Calculated properties

strontium gallium ruthenium oxide Sr₄GaRuO₈ (Cmmm) / r2SCAN / vib. free energy (50 K): 55 meV atom⁻¹ / vib. free energy (100 K): 53 meV atom⁻¹ / vib. free energy (200 K): 41 meV atom⁻¹ / vib. free energy (298 K): 21 meV atom⁻¹ / vib. free energy (600 K): -78 meV atom⁻¹ / vib. free energy (1000 K): -267 meV atom⁻¹
KHoP₄O₁₂ (C2/c) / r2SCAN / vib. free energy (50 K): 95 meV atom⁻¹ / vib. free energy (100 K): 93 meV atom⁻¹ / vib. free energy (200 K): 84 meV atom⁻¹ / vib. free energy (298 K): 69 meV atom⁻¹ / vib. free energy (600 K): -7 meV atom⁻¹ / vib. free energy (1000 K): -158 meV atom⁻¹
KMnPO₃F₃ (P2₁/c) / r2SCAN+U / vib. free energy (50 K): 73 meV atom⁻¹ / vib. free energy (100 K): 71 meV atom⁻¹ / vib. free energy (200 K): 60 meV atom⁻¹ / vib. free energy (298 K): 41 meV atom⁻¹ / vib. free energy (600 K): -50 meV atom⁻¹ / vib. free energy (1000 K): -226 meV atom⁻¹
YBiCu₂O₂S₂ (P4mm) / r2SCAN / vib. free energy (50 K): 39 meV atom⁻¹ / vib. free energy (100 K): 35 meV atom⁻¹ / vib. free energy (200 K): 17 meV atom⁻¹ / vib. free energy (298 K): -11 meV atom⁻¹ / vib. free energy (600 K): -138 meV atom⁻¹ / vib. free energy (1000 K): -364 meV atom⁻¹
nickel germanide Ni₅Ge₃ (C2/c) / r2SCAN / vib. free energy (50 K): 33 meV atom⁻¹ / vib. free energy (100 K): 30 meV atom⁻¹ / vib. free energy (200 K): 12 meV atom⁻¹ / vib. free energy (298 K): -16 meV atom⁻¹ / vib. free energy (600 K): -145 meV atom⁻¹ / vib. free energy (1000 K): -374 meV atom⁻¹
barium bismuth molybdenum oxide BaBi₂Mo₄O₁₆ (C2/c) / r2SCAN / vib. free energy (50 K): 65 meV atom⁻¹ / vib. free energy (100 K): 62 meV atom⁻¹ / vib. free energy (200 K): 49 meV atom⁻¹ / vib. free energy (298 K): 28 meV atom⁻¹ / vib. free energy (600 K): -73 meV atom⁻¹ / vib. free energy (1000 K): -262 meV atom⁻¹
BaFe₂(P₂O₇)F₂ (Pmmn) / r2SCAN+U / vib. free energy (50 K): 78 meV atom⁻¹ / vib. free energy (100 K): 76 meV atom⁻¹ / vib. free energy (200 K): 66 meV atom⁻¹ / vib. free energy (298 K): 49 meV atom⁻¹ / vib. free energy (600 K): -39 meV atom⁻¹ / vib. free energy (1000 K): -207 meV atom⁻¹
zinc beryllium telluride ZnBe₂Te₃ (Cc) / r2SCAN / vib. free energy (50 K): 41 meV atom⁻¹ / vib. free energy (100 K): 37 meV atom⁻¹ / vib. free energy (200 K): 19 meV atom⁻¹ / vib. free energy (298 K): -9 meV atom⁻¹ / vib. free energy (600 K): -134 meV atom⁻¹ / vib. free energy (1000 K): -358 meV atom⁻¹